r2SCAN meta-GGA gives SrPdSi₃ (space group No. 107) a density of states within about 0.2 eV of the Fermi energy of 0.317 states/eV per atom, a G_Hill of 46.58 GPa, an E_Hill of 119.8 GPa, a c11 of 138.6 GPa, a c12 of 64.17 GPa and a c13 of 71.27 GPa. AM05 predicts that Rh3PtGa2 (space group P2/m) (+2% biaxial strain in the (001) plane) has a density of states within about 0.2 eV of the Fermi energy of 0.748 states/eV per atom. HSE06 hybrid DFT gives V2Au (space group C2/m) (-2.4% uniaxial strain along [001]) a density of states within about 0.2 eV of the Fermi energy of 0.628 states/eV per atom, an elastic strain energy of 3.207 meV per atom and a uniaxial normal stress (compression negative) of -3.163 GPa. optPBE-vdW gives YCuP (space group P-6m2) a density of states within about 0.2 eV of the Fermi energy of 0.488 states/eV per atom, an average electron speed at the Fermi level of 4.320 10⁵ m/s, an unscreened plasma energy averaged over polarisation directions of 3.856 eV, an in-plane Drude plasma frequency of 3.939 eV, a Drude plasma frequency for light polarized along c of 3.684 eV and a product of resistivity and electron mean free path, averaged over directions of 15.14 10⁻¹⁶ Ω m². DFT-LDA gives ZrMn₂As₂ (space group No. 139) a density of states within about 0.2 eV of the Fermi energy of 0.800 states/eV per atom, a degree of spin polarisation around EF of 18.91 % and a maximum local spin moment of 2.296 Bohr magnetons. TM gives ZrGa₂Al₃ (space group No. 115) a density of states within about 0.2 eV of the Fermi energy of 0.396 states/eV per atom. optB88-vdW gives NbPt2 (space group Immm) a density of states within about 0.2 eV of the Fermi energy of 0.591 states/eV per atom and an average electron speed at the Fermi level of 5.927 10⁵ m/s. r2SCAN meta-GGA predicts that V₃Fe (space group No. 223) (-1.5% biaxial strain in the (001) plane) has a density of states within about 0.2 eV of the Fermi energy of 0.749 states/eV per atom, an elastic strain energy of 8.637 meV per atom and an average in-plane stress (tensile positive) of -7.742 GPa. r2SCAN meta-GGA gives BaCuSn (space group No. 187) a density of states within about 0.2 eV of the Fermi energy of 0.737 states/eV per atom and an average electron speed at the Fermi level of 4.067 10⁵ m/s. optB88-vdW gives AgGeSeS₂ (space group No. 12) (+3% biaxial strain in the (001) plane) a density of states within about 0.2 eV of the Fermi energy of 0.619 states/eV per atom. rVV10 predicts that SnPtS₂Se₂ (space group No. 164) has a density of states within about 0.2 eV of the Fermi energy of 0.151 states/eV per atom, a G_Hill of 21.33 GPa, an E_Hill of 55.01 GPa, a c11 of 127.0 GPa, a c12 of 46.50 GPa and a c13 of 29.24 GPa. OFR2 predicts that Y₃HfO (space group No. 221) has a density of states within about 0.2 eV of the Fermi energy of 1.194 states/eV per atom. HSE06 hybrid DFT gives CrB-type NbB a density of states within about 0.2 eV of the Fermi energy of 0.209 states/eV per atom and an average electron speed at the Fermi level of 6.695 10⁵ m/s. TPSS gives Ti₂Cr (space group No. 63) (+1.2% uniaxial strain along [010]) a density of states within about 0.2 eV of the Fermi energy of 1.427 states/eV per atom. HSE06 hybrid DFT gives MgBeSbH (space group No. 156) a density of states within about 0.2 eV of the Fermi energy of 0.098 states/eV per atom. PBEsol+SOC gives Co3CuN (space group Pm-3m) a density of states within about 0.2 eV of the Fermi energy of 1.289 states/eV per atom, a maximum local spin moment of 1.321 Bohr magnetons and a largest orbital moment magnitude on any atom of 0.116 Bohr magnetons. r2SCAN meta-GGA gives W₂CSi (space group No. 25) a density of states within about 0.2 eV of the Fermi energy of 0.464 states/eV per atom, an average electron speed at the Fermi level of 3.478 10⁵ m/s, an unscreened plasma energy averaged over polarisation directions of 3.768 eV and a product of resistivity and electron mean free path, averaged over directions of 14.84 10⁻¹⁶ Ω m². HSEsol gives CoPd₃ (space group No. 221) a density of states within about 0.2 eV of the Fermi energy of 0.555 states/eV per atom, a degree of spin polarisation around EF of -68.16 % and a maximum local spin moment of 2.564 Bohr magnetons. Experiment gives CoPd3 (phase not stated) an ordered moment of 1.92 μB (for Co, neutron diffraction). r²SCAN+SOC predicts that Ru₂ZnAl₃ (space group No. 65) has a density of states within about 0.2 eV of the Fermi energy of 0.326 states/eV per atom. DFT-LDA predicts that β1-Cu₃Al has a density of states within about 0.2 eV of the Fermi energy of 0.255 states/eV per atom and an average electron speed at the Fermi level of 12.17 10⁵ m/s. r²SCAN+SOC gives NbPt₃ (space group No. 221) (+1% biaxial strain in the (001) plane, other dimensions held) a density of states within about 0.2 eV of the Fermi energy of 1.325 states/eV per atom, an average electron speed at the Fermi level of 2.224 10⁵ m/s, an elastic strain energy of 5.536 meV per atom and an average in-plane stress (tensile positive) of 5.486 GPa. DFT-LDA predicts that Si₅C (space group No. 44) has a density of states within about 0.2 eV of the Fermi energy of 0.080 states/eV per atom, an unscreened plasma energy averaged over polarisation directions of 1.568 eV and a product of resistivity and electron mean free path, averaged over directions of 92.72 10⁻¹⁶ Ω m². HSE06 hybrid DFT gives AuPdSn (space group No. 129) (on the lattice of AuInSn) (remark: doubtful: a control may not isolate what it is meant to, or may not be quite as described) a density of states within about 0.2 eV of the Fermi energy of 0.477 states/eV per atom. SCAN gives Ir3Li (space group P4/mmm) (on the lattice of Ir3Zn) (remark: doubtful) a density of states within about 0.2 eV of the Fermi energy of 0.662 states/eV per atom. DFT (PBEsol) predicts that LaLiAuAg (space group No. 160) (on the lattice of LaPdAuAg) has a density of states within about 0.2 eV of the Fermi energy of 0.892 states/eV per atom, an average electron speed at the Fermi level of 2.564 10⁵ m/s, an unscreened plasma energy averaged over polarisation directions of 2.920 eV, an in-plane Drude plasma frequency of 3.155 eV, a Drude plasma frequency for light polarized along c of 2.382 eV and a product of resistivity and electron mean free path, averaged over directions of 18.82 10⁻¹⁶ Ω m². r2SCAN meta-GGA gives Cu2HfP2 (space group P-3m1) (at 8 GPa) a density of states within about 0.2 eV of the Fermi energy of 0.106 states/eV per atom. HSE06 hybrid DFT predicts that In3C2 (space group R-3m) has a density of states within about 0.2 eV of the Fermi energy of 0.399 states/eV per atom. WC predicts that SrRhF₆ (space group No. 148) has a density of states within about 0.2 eV of the Fermi energy of 0.940 states/eV per atom, a degree of spin polarisation around EF of -97.97 % and a maximum local spin moment of 0.628 Bohr magnetons. r2SCAN meta-GGA gives ScAu₄ (space group No. 87) (+1.6% uniaxial strain along [110]) a density of states within about 0.2 eV of the Fermi energy of 0.276 states/eV per atom, an elastic strain energy of 1.321 meV per atom and a uniaxial normal stress (compression negative) of 1.552 GPa. r2SCAN meta-GGA gives TiNbRu₃Ga (space group No. 38) a density of states within about 0.2 eV of the Fermi energy of 0.168 states/eV per atom. HSE06 hybrid DFT gives ZrTiC (space group No. 12) a density of states within about 0.2 eV of the Fermi energy of 0.496 states/eV per atom. r²SCAN+rVV10 predicts that ScCo₄Zn (space group No. 216) (+3% uniaxial strain along [111]) has a density of states within about 0.2 eV of the Fermi energy of 0.914 states/eV per atom, a degree of spin polarisation around EF of -51.94 %, a maximum local spin moment of 1.759 Bohr magnetons, an elastic strain energy of 4.912 meV per atom and a uniaxial normal stress (compression negative) of 4.412 GPa.